First-principles data

With LDA, we obtain for GePb in I-4m2 a DOS within ~0.2 eV of EF of 0.549 states/eV per atom and an avg. Fermi velocity vF of 11.25 10⁵ m/s.

Calculations on La3O6Y in Cm with LDA (remark: doubtful) yield a mh* (harmonic average over directions) of 2.060 m_0.

Calculations on CN4Nb4Ta in Amm2 with PET-OMAD-S (machine-learned potential) yield a shear modulus (VRH average) of 182.2 GPa, a Hill-averaged Young's modulus of 453.2 GPa, a Voigt-Reuss-Hill Poisson ratio ν_VRH of 0.243, a longitudinal sound velocity vl (polycrystalline) of 7.496 km/s, a polycrystalline shear wave velocity of 4.365 km/s and a θD from the mean sound velocity of 652.7 K.

With Tersoff (force field), we obtain for CSi6 in R3m (uniaxially strained by -1.5% along [11-20]) an E(ε) − E(0) of 2.131 meV atom⁻¹ and an applied uniaxial stress (σ > 0 for tension) of -2.699 GPa.